Calculated properties

When monoclinic B$_{6}$P$_{5}$Sb [Cm, #8] is calculated with r²SCAN (remark: doubtful: it includes the strain energy of another functional's geometry), the formation energy is -0.26 eV per atom.
When monoclinic Sc$_{4}$As$_{2}$Se$_{3}$ [C2/m, #12] is calculated with BEEF-vdW, the formation energy is -1.40 eV per atom.